Ba4Ga5AlO12Te (I-4) was studied in HSE06, where its computed band gap equals 3.07 eV.

monoclinic Ni(ClO3)2 (P2_1/c) was studied in r²SCAN+U, where its computed band gap equals 3.92 eV.

Within HSE06, Ba16InGa7Nb8O48 (Fm-3m) is found to have a computed band gap of 4.79 eV.

monoclinic SrB2O4 (P2_1/c) was studied in r2SCAN, where its computed band gap equals 5.64 eV.

ScAsTe (Pnma) was studied in HSE06, where its computed band gap equals 0.51 eV.

Within r2SCAN, rhombohedral LuInO3 (R-3) is found to have a computed band gap of 3.28 eV.

Within r2SCAN, rhombohedral MgBe3B2N2 (R3m) is found to have a computed band gap of 0.00 eV.

rhombohedral BiI3 was studied in HSE06, where its computed band gap equals 3.11 eV. When BiI3 (R-3) is measured, the band gap is 1.73 eV (hexagonal, 298 K).

Within HSE06, rhombohedral Ba6Cu3Sn3SbTe16 (R3c) is found to have a computed band gap of 0.86 eV.

Within r²SCAN+rVV10, SeO2 (Pna21) is found to have a computed band gap of 3.22 eV.

Ni5Mn3O12 (R-3) was studied in r²SCAN+U, where its computed band gap equals 1.28 eV.

monoclinic Ni5SiO8 (C2/m) was studied in r²SCAN+U, where its computed band gap equals 0.24 eV.

Within HSE06, cubic NaPa3O8 (Pm-3m) is found to have a computed band gap of 4.05 eV.

Ca3Ga2Si3O12 garnet was studied in DD-r²SCANH with spin-orbit coupling, where its computed band gap equals 8.21 eV.

Mg3P2 (Ia-3) was studied in an optimally tuned hybrid, where its computed band gap equals 2.62 eV. In the lab, it shows a band gap of 1.6 eV (approximate value).

Within HSE06, rhombohedral BiSiSe3 (R-3) is found to have a computed band gap of 1.30 eV.

MgS (P63mc) was studied in r2SCAN, where its computed band gap equals 4.14 eV.

Within r²SCAN+rVV10, rhombohedral Li2MgB2 (R-3m) is found to have a computed band gap of 0.00 eV.

Within vdW-DF-cx, orthorhombic ReNBr2 (Imm2) is found to have a computed band gap of 0.59 eV.

Within HSE06, tetragonal InTaN2 (I-42d) is found to have a computed band gap of 1.53 eV.

Within r²SCAN+rVV10, monoclinic Ag2HgGeTe3S (Cm) is found to have a computed band gap of 0.35 eV.

Within r2SCAN, cubic Fe4Co4BeAl3Si4 (P-43m) is found to have a computed band gap of 0.00 eV.

Within HSE06, rhombohedral MoO3 (R-3) is found to have a computed band gap of 3.37 eV. Measurements on MoO3 (α, Pnma) find a band gap of 3.1 eV.

orthorhombic CuAlS2 (Pmc2_1) was studied in HSE06, where its computed band gap equals 2.93 eV. In experiments on CuAlS2 (chalcopyrite, I-42d), the band gap is 3.5 eV.